{"compound": "SnO₂ (amorphous)", "system": "reaction Sn-O + HBr → Sn-Br + H-O of one molecule with one Sn-O bond, at one Sn–O bond of 2.23 Å, chosen for a low-energy transition state, attacked Sn 6-coordinate in O, leaving O 3-coordinate in Sn at 99° and 147° to the bond, reactant structure without the molecule", "method": "r2SCAN+rVV10", "remark": "a learned potential made the glass", "Bader charge on the attacked Sn atom [e]": 2.54, "net atomic charge of the leaving O from Bader analysis [e]": -1.29}